First-principles data

tetragonal Sc2BiO (#129) by Eliashberg theory (on r²SCAN's linear response, with PBEsol's spin-orbit correction) => r2SCAN electronic specific heat coefficient γ, including any spin-orbit correction 5.84 mJ/(mol K²), anisotropic Eliashberg T_c (r2SCAN, with any spin-orbit correction) 0.4 K, electron-phonon coupling parameter λ_el-ph 0.41, isotropic Eliashberg T_c 0.4 K, London penetration depth λ_L in the clean limit 75 nm, ξ_0 (clean limit, r2SCAN + any SOC correction) 1013 nm
orthorhombic Ti3ZnO (#63) by r²SCAN with the coupling to phonons => r2SCAN electronic specific heat coefficient γ, including any spin-orbit correction 9.95 mJ/(mol K²)